First-principles data

Crystal; Symmetry; System; Theory; Result; measured
HgAsO3; P-31m, #162; start: r²SCAN; G₀W₀@r2SCAN; "minimum direct gap from r²SCAN-based G₀W₀ 3.86 eV; smallest vertical gap minus band gap by single-shot GW on r2SCAN orbitals 0.50 eV"; -
CuInTe2; I-42d; -; HSE06; calculated band gap Eg 1.04 eV; band gap = 0.95 eV (chalcopyrite, 298 K)